Calculations on P2 S2 Se1 Y4 (P-42m) with LDA (remark: doubtful: it includes the strain energy of another functional's geometry) yield an energy of mixing from Y4P2Se3 and Y4P2S3 in the P-43m structure of -4.742 meV/atom. With PBEsol, we obtain for P2 S1 Se2 Y4 (P-42m) (remark: doubtful: it includes the strain energy of another functional's geometry) an energy of mixing from Y4P2Se3 and Y4P2S3 in the P-43m structure of -2.594 meV/atom.